## gaseous In(NH2)(NHtBu)2⁺, doublet, cation of: amidobis(tert-butylamido)indium
ωB97X-D3(BJ) results
net atomic charge of indium in the Hirshfeld scheme: 0.72 e
Hirshfeld fragment charge of the amide (NH2) ligand: -0.14 e
least positive Hirshfeld charge on one tert-butylamido ligand: -0.01 e
most positive Hirshfeld charge on one tert-butylamido ligand: 0.42 e
In Hirshfeld spin population: 0.02
Hirshfeld spin population of the amido group: 0.01